DFT results

Task: estimate the WC result for Sn5GeSe12 (C2, #5) (remark: doubtful: it includes the strain energy of another functional's geometry).
Answer: mixing energy relative to GeSe2 and SnSe2 in the Fdd2 structure 4.112 meV per atom